Formula & Case & Theory & Remark & Result \\
\hline
Hf$_{0.5}$Zr$_{0.5}$O$_{2}$ (orthorhombic, (100) orientation) on SiO$_{2}$ (amorphous) & O atom (bonded to 2 Zr at 2.11 to 2.24 Å and 2 Hf at 2.15 to 2.17 Å; 2.5 Å from the defect's centre; 5.2 Å into the orthorhombic Hf0.5Zr0.5O2 from the interface) at an O vacancy (charge -2; 4.5 Å into the orthorhombic Hf0.5Zr0.5O2 from the interface) in a stack & PBEsol ΔSCF on HSE06 geometries & atoms' shifts narrowly missed their lab check; one small model of the interface; the alloy is an ordered stand-in & ΔE$_{B}$(O 1s) relative to the mean defect-free o-Hf$_{0.5}$Zr$_{0.5}$O$_{2}$ line 0.21 eV; O 1s initial-state shift relative to the mean line in orthorhombic-phase Hf$_{0.5}$Zr$_{0.5}$O$_{2}$ without the defect 0.27 eV; final-state contribution to the O 1s core-level shift relative to the average line inside defect-free orthorhombic Hf$_{0.5}$Zr$_{0.5}$O$_{2}$ -0.06 eV \\
a-InGaZnO (In:Ga:Zn = 10:1:1) & O atom (neighbours Zn at 1.93 Å (which has 3 O), In at 2.03 Å (5 O), In at 2.11 Å (5 O); 3.52 Å from the defect) at an O vacancy holding one H (charge +1; as H on metal; the missing O was bonded to 3 In and 1 Zn; nearest metals In at 2.2 Å, In at 2.3 Å, Zn at 2.7 Å, In at 2.7 Å and Zn at 3.6 Å) & LAK ΔSCF on r2SCAN geometries & not checked against measurements; a learned potential made the glass; without the cell's charged background, about 0.2 eV higher per unit of positive charge & ΔE$_{B}$(O 1s) with respect to the pristine-film O average 0.28 eV \\